DFT results

Task: estimate the DFT (r2SCAN) result for the (001) surface of Ca4Sc3Ir2O4 (I4/mmm).
Answer: surface energy 0.55 J/m²

Q: What does r²SCAN+rVV10 give for a (01-16) slab of Ca7Mg2Sb2Te6 (#164)?
A: The surface energy is 0.56 J/m².

Task: estimate the DFT (r2SCAN) result for a (111) slab of Ta5Ga2Sn (#69).
Answer: surface energy 2.01 J/m²

Task: estimate the DFT (r2SCAN) result for a (0001) slab of AgAl4 (#166) (terminated at a different atomic plane).
Answer: surface energy 1.02 J/m²

Q: What does DFT (PBEsol) give for a (0001) slab of Sr4Ag3As3I2 (#160)?
A: The surface energy is 0.01 J/m².

Task: estimate the DFT (r2SCAN) result for a (111) slab of Zr2NbVSi2 (#115).
Answer: surface energy 2.17 J/m²

Q: What does DFT (r2SCAN) give for the (011) surface of Cu12Sb3AsS16 (Amm2)?
A: The surface energy is 0.33 J/m².

Q: What does DFT (r2SCAN) give for a (301) slab of BaIr4Sb12 (#204)?
A: The surface energy is 0.77 J/m².

Q: What does DFT (r2SCAN) give for a (111) slab of RhZnP (#62)?
A: The surface energy is 0.78 J/m².

Q: What does DFT (r2SCAN) give for the (10-10) surface of SmPt4B (P6/mmm)?
A: The surface energy is 1.61 J/m².

Q: What does r²SCAN+rVV10 give for a (100) slab of Fe2Ti2TeSe (#115) (without spin polarization) (remark: may be polar)?
A: The surface energy is 1.83 J/m².

Q: What does r²SCAN+rVV10 give for a (101) slab of LiMgZnGaTe4 (#82)?
A: The surface energy is 0.59 J/m².

Task: estimate the DFT (r2SCAN) result for a (0001) slab of LaTaNi2Si2 (#187) (without spin polarization).
Answer: surface energy 1.53 J/m²

Task: estimate the r²SCAN+rVV10 result for a (010) slab of Sr4SnTeSe (#24).
Answer: surface energy 0.65 J/m²

Q: What does DFT (r2SCAN) give for the (01-12) surface of CeSc3In4(BO3)8 (R-3)?
A: The surface energy is 0.88 J/m².

Task: estimate the DFT (r2SCAN) result for the (110) surface of Cd2AuAlS4 (I-42m).
Answer: surface energy 0.39 J/m²

Task: estimate the DFT (PBEsol) result for a (10-10) slab of V3IrAl2 (#191).
Answer: surface energy 2.56 J/m²

Task: estimate the DFT (r2SCAN) result for the (001) surface of BaB2C2 (P4/mbm).
Answer: surface energy 0.94 J/m²

Task: estimate the DFT (r2SCAN) result for a (11-1) slab of Cd11Zn4AlPTe15 (#8).
Answer: surface energy 0.27 J/m²

Task: estimate the r²SCAN+rVV10 result for a (100) slab of ordered InAs0.25P0.75 (#31).
Answer: surface energy 0.73 J/m²

Q: What does DFT (r2SCAN) give for a (0001) slab of GaGeSe (#166)?
A: The surface energy is 0.03 J/m².

Q: What does r²SCAN+rVV10 give for the (110) surface of CuAlSi2N4 (I-4)?
A: The surface energy is 3.42 J/m².

Q: What does DFT (r2SCAN) give for the (100) surface of AgPN2 (I-42d)?
A: The surface energy is 1.64 J/m².

Task: estimate the DFT (r2SCAN) result for a (211) slab of RbTaO3 (#221) (terminated at a different atomic plane) (remark: may be polar).
Answer: surface energy 2.06 J/m²

Task: estimate the DFT (r2SCAN) result for a (011) slab of InAl2BO6 (#62).
Answer: surface energy 1.63 J/m²

Q: What does DFT (r2SCAN) give for a (102) slab of MgBe3O4 (#121)?
A: The surface energy is 1.30 J/m².

Q: What does DFT (r2SCAN) give for a (10-12) slab of WMo2Fe3Ge3 (#156) (without spin polarization) (remark: may be polar)?
A: The surface energy is 2.77 J/m².

Q: What does DFT (r2SCAN) give for the (2-1-11) surface of Ti6Cu8O3 (P-3)?
A: The surface energy is 1.59 J/m².

Task: estimate the DFT (r2SCAN) result for a (111) slab of BaSr2Al2N4 (#52).
Answer: surface energy 1.00 J/m²

Q: What does DFT (r2SCAN) give for the (311) surface of ZrZn4 (Fm-3m)?
A: The surface energy is 1.54 J/m².

Task: estimate the r²SCAN+rVV10 result for the (131) surface of Sr4GeTe2 (Cc) (remark: may be polar).
Answer: surface energy 0.66 J/m²

Q: What does r²SCAN+D4 give for a (0001) slab of Sb8Te3 (#166)?
A: The surface energy is 0.18 J/m².